DFT results

We ran PBEsol ΔSCF on r2SCAN+rVV10 geometries on a surface In atom (bonded to 4 O, and to F of the adsorbate; 1.0 Å below the adsorbate-free surface's top heavy atom) beside reacted F2 (split into 2 × F (on In)) on clean bixbyite In2O3(111) surface (coverage 0.56 per nm²) (remark: its lab check passed, but had no case like this; its calibration, in a metal, may not carry over; other products may be lower) and found that its In 3d5/2 core-level binding energy (CLBE, from the surface's pre-adsorption vacuum level, aligned to one measured peak) is 450.08 eV. When an In atom (in C2H6In; bonded to 2 C, and to 2 O of the surface) of the adsorbed product of the step O-H* + InMe3 → O-InMe2* + CH4 on fully oxygen-covered TiN(111), with the O adatoms extending the N sublattice and a third of them carrying H (coverage 1.08 per nm²) is calculated with PBEsol ΔSCF on r2SCAN+rVV10 geometries (remark: its lab check passed, but had no case like this; an idealized termination; its calibration, in a metal, may not carry over; the product may have lower forms), the binding energy of the In 3d5/2 photoemission line (zero at the Fermi level, calibrated using one measured line) is 445.06 eV.